{"compound": "Al4P3As", "space_group": "I-42m", "method": "WC", "directionally averaged hole effective mass (harmonic mean) [m₀]": 0.315}